crystal & space group & method & shear modulus [GPa] & Young's modulus [GPa] \\
\hline
Ba$_{2}$MgAsP & C2/m, monoclinic & r²SCAN & 19 & 49 \\